Computed values

Compound & Space group & System & Method & Remark & Result \\
\hline
Hg1 Pt1 Tl1 & #189 & - & DFT-LDA & - & calculated density 16.55 g cm⁻³; energy relative to competing phases 116 meV per atom; density of states at the Fermi level 0.45 per eV per atom \\
ilmenite-type TiSnO3 & R-3 & - & DFT (r2SCAN) & - & proportion of the equilibrium particle surface occupied by the dominant facet type 90 %; elongation ratio of the Wulff shape 1 \\
RbInTe2 & I4/mcm & - & r2SCAN+rVV10 & - & elastic shear modulus 13 GPa; Young's modulus (Y) 33 GPa \\
Fe1 O10 Ta1 Ti3 & #102 & - & r2SCAN+U & - & bulk elastic modulus 226 GPa \\
F7 Ga1 Ni1 & #51 & - & r2SCAN+rVV10 & - & formation energy per atom -2.15 eV per atom \\
Be3 Pd2 Pt2 & #139 & - & DFT (r2SCAN) & - & magnetization M 0.00 μ_B/atom \\
Cs1 O3 Rb1 Sn2 & #166 & - & hybrid DFT (HSE06) & - & magnetization M 0.00 μ_B/atom \\
F2 O4 Sn1 Te1 & #13 & - & G0W0@r2SCAN & - & calculated electronic energy gap E$_g$ in the G0W0 approximation 4.06 eV \\
C1 La3 O2 & #164 & - & DFT (r2SCAN) & - & elastic shear modulus 54 GPa; Young's modulus (Y) 138 GPa \\
La3 N1 Sb1 & #221 & - & DFT (r2SCAN) & - & volume 26.2 Å3/atom \\
Li3 Lu1 N2 & #206 & - & hybrid DFT (HSE06) & - & calculated direct band gap 3.47 eV; calculated band-gap energy (incl. SOC) 3.09 eV \\
MgFe5V6O24 & P-1 & - & r2SCAN+U & - & calculated density 3.85 g cm⁻³; energy relative to competing phases 32 meV per atom \\
pretulite (scandium phosphate) & - & - & DFT (r2SCAN) & - & magnetization M 0.00 μ_B/atom \\
In2SbTe & R3m & - & r2SCAN+rVV10 & - & magnetization M 0.00 μ_B/atom \\
In6As2Se5S & P1 & - & r2SCAN+rVV10 & - & calculated density 5.17 g cm⁻³; energy relative to competing phases 22 meV per atom; cohesion energy 3.33 eV per atom \\
HfTi5N6 & C2/m & (131) surface & RPBE & - & CO adsorption energy (RPBE) -0.55 eV \\
orthorhombic cadmium titanate & #62 & element: O, temperature: 1200, vacancies: 2 & PET-MAD corrected by r2SCAN, by classical dynamics & - & log10 O self-diffusivity (or upper limit) in MD simulations with a DFT-corrected force field at T = 1200 K and 2% O-site vacancy concentration -6.28 cm²/s; base-10 logarithm of the partial ionic conductivity of oxygen at 1200 K with 2% of O sites unoccupied (value or upper bound) -0.64 log₁₀ of S/cm; activation energy of oxygen self-diffusion with 2% vacancies on the oxygen sublattice from molecular dynamics with a DFT-corrected interatomic potential 0.48 eV \\
HfSb & P63/mmc & (10-10) surface & r2SCAN+rVV10 & - & γ$_{surf}$ 1.28 J/m^2 \\
Bi3 Mg4 Rb4 Rh1 & #12 & - & DFT (r2SCAN) & - & volume 34.2 Å3/atom \\
KNbO2 & P-6m2 & - & an optimally tuned hybrid (PBE-based) & - & tuned short-range exact-exchange admixture 9.5 %; spread of the WF selected for tuning 5.36 Å² \\
Cd2 Hg1 Rb2 Te4 & #23 & - & G0W0@r2SCAN (with r2SCAN's spin-orbit coupling added) & - & calculated lowest direct G₀W₀ quasiparticle gap including SOC 2.17 eV; calculated difference between the direct and fundamental band gaps (G0W0+SOC) 0.00 eV \\
Ta4AgSe2 & I4/mmm & - & r2SCAN+rVV10 & - & bulk elastic modulus 123 GPa \\
ordered In$_{0.25}$Al$_{0.75}$Sb & #31 & - & DFT (r2SCAN) & - & magnetization M 0.00 μ_B/atom \\
F9 Mn1 Sb1 (0001) surface & #147 & - & HSE06, as a correction to r2SCAN+rVV10 & about 0.6 eV less on a face of like energy & IP (HSE06) 11.80 eV; depth of the HSE06 conduction band edge below the vacuum level at the most stable surface 6.95 eV \\
Al1 Be1 Cu1 Hg1 Te4 & #17 & - & r2SCAN+rVV10 & - & bulk elastic modulus 55 GPa \\
Lu2 S2 Se1 & #70 & - & r2SCAN+rVV10 & - & elastic shear modulus 37 GPa; Young's modulus (Y) 92 GPa \\
Ga8Te3S5 & R3m & - & optB86b-vdW & - & formation energy per atom -0.49 eV per atom \\
Mg1 Nb3 S6 & #193 & - & r2SCAN+rVV10 & - & magnetization M 0.00 μ_B/atom \\
lanthanum yttrium oxide & #73 & potassium interstitial defect (K$_{i}$) & r2SCAN, against HSE06's band edges & - & donor ionization energy 0.95 eV; depth of the defect's deepest level from the nearer band edge 0.95 eV \\
In2 Mg2 Se5 & #160 & - & r2SCAN+rVV10 & - & formation energy per atom -1.00 eV per atom \\
ordered InAs$_{0.5}$P$_{0.5}$ & #122 & - & hybrid DFT (HSE06) & - & volume 27.1 Å3/atom \\
Cu22 Mg1 Sr6 & #225 & hydrogen interstitial defect (H$_{i}$) & DFT (r2SCAN) & - & binding energy E$_b$ of one inserted H atom 1.21 eV; volume change on inserting one H atom -6.1 Å^3; Δμ$_{tot}$ of the cell upon incorporation of a single H atom -0.64 μB \\